First-principles data

crystal & symmetry & method & cell volume per atom [Å3/atom] \\
\hline
GaSc3N2 & P6_3/mmc & PBEsol & 14.0 \\